Computed values

formula; case; functional; remark; NQCC C_Q for ¹⁷O [MHz]
low-density non-crystalline InGaZnO4 (mass density 5.53 g/cm³); O atom (bonded to 1 In, 1 Ga and 1 Zn at 1.91 to 2.13 Å), pristine structure from quench run 2; r2SCAN with semicore states; "such values missed their lab check; a learned potential made the glass"; 5.35